At the DFT-PBEsol level, the (010) surface of Co4PdNi (Amm2) (3.8 Å film) shows a surface energy γ of 2.59 J m⁻².

At the HSE03 level, the (100) surface plane of ScTiN (Pnma) (10.6 Å slab) (remark: doubtful: it includes the strain energy of another functional's geometry) shows a surface energy γ of 1.75 J m⁻².